When Mg2ZnAs2 (space group P3m1) (biaxial ε∥ = -2.25%, (0001) plane) is calculated with PBEsol, the V/N is 19.2 Å^3/atom.